Ga2InBN4 in Pm, no. 6 by DFT-PBEsol -> formation energy from the elements -0.36 eV per atom
SnBiSbTe4 in R3m, no. 160 by DFT (LDA) -> formation energy from the elements -0.19 eV per atom
SnGeSeTe in Pmn21, no. 31 by DFT (LDA) (remark: doubtful: it includes the strain energy of another functional's geometry) -> formation energy from the elements -0.21 eV per atom
LiTiPt2 in Fm-3m, no. 225 by PET-OMAD-S (machine-learned potential) -> formation energy from the elements -0.81 eV per atom
24R-carborundum by rev-vdW-DF2 -> formation energy from the elements -0.26 eV per atom; vs observed: SiC (phase not stated): formation enthalpy -15 kcal/mol (298 K)
CdHg2Zn2S5 in Imm2, no. 44 by PBE+D3 (remark: doubtful: it includes the strain energy of another functional's geometry) -> formation energy from the elements -0.58 eV per atom
PbHgSSe in P-6m2 by r2SCAN+D3(BJ) (remark: doubtful: it includes the strain energy of another functional's geometry) -> formation energy from the elements -0.22 eV per atom
Zn5S3Te2 in I-4m2, no. 119 by PBEsol+D3(BJ) -> formation energy from the elements -0.48 eV per atom
dolomite-type BaB2SnO6 by DFT (LDA) (remark: doubtful: it includes the strain energy of another functional's geometry) -> formation energy from the elements -2.69 eV per atom
YSc2GaN4 in I-4m2, no. 119 by PET-OMAD-S (machine-learned potential) -> formation energy from the elements -1.43 eV per atom
Hf2TiCN2 in P3m1, no. 156 by PET-OMAD-S (machine-learned potential) -> formation energy from the elements -1.66 eV per atom
Ga2PSb in R3m, no. 160 by DFT-PBEsol -> formation energy from the elements -0.18 eV per atom
C40 vanadium disilicide in P6222, no. 180 by vdW-DF-cx -> formation energy from the elements -0.53 eV per atom; vs observed: formation enthalpy -125.52 kJ/mol (298 K)
Zr2CN in Imma, no. 74 by PET-OMAD-S (machine-learned potential) -> formation energy from the elements -1.52 eV per atom
TiNbN2 in C2/m, no. 12 by PET-OMAD-S (machine-learned potential) -> formation energy from the elements -1.58 eV per atom
TiSi2C2Sn in P3m1, no. 156 by DFT-PBE (remark: doubtful: it includes the strain energy of another functional's geometry) -> formation energy from the elements 0.12 eV per atom